Simulation summary

formula & symmetry & system & theory & result \\
\hline
MoSi2-type Au2Al & I4/mmm & - & r2SCAN+SOC & volume 16.3 Å³ per atom \\
Cu3Ni3Sn2 & P-6m2, hexagonal & 1/1 SL & PBEsol+DMFT & largest paramagnetic-state d-shell local moment at long times 0.082 Bohr magnetons; max. d-shell μ_inst 0.962 Bohr magnetons; effective mass enhancement 1.323 \\